DFT-PBE predicts that Ge₂ZrSiO₆ (space group P4/mmm, No. 123) has an electron effective mass of 0.23 electron masses.